First-principles data

[transition-state theory on r2SCAN+rVV10 (no better than guessing on published processes)] bare W(110) vs. methylated amorphous SiO2 standing in for SiOCH, σ(Si-CH3) = 2.8 nm⁻², σ(OH) = 1.4 nm⁻², initial uptake of pentakis(dimethylamido)tantalum after the inhibitor acetylacetone (enol) (100 Pa; a full layer wherever it stays), gas-phase precursor at a pressure of 10 Pa (remark: this method missed its lab check on sticking probabilities; first steps on ideal surfaces, not a film's selectivity; one patch of a glass that a learned potential made; the slab may have a lower form; this approach missed its lab check on selectivity; uptake on W(110) may be too low): decadic logarithm of the uptake rate ratio r(W(110))/r(SiOCH) at 150 °C = -60.2, decadic logarithm of the uptake rate ratio r(W(110))/r(SiOCH) at 250 °C = -50.6, decadic logarithm of the uptake rate ratio r(W(110))/r(SiOCH) at 350 °C = -44.1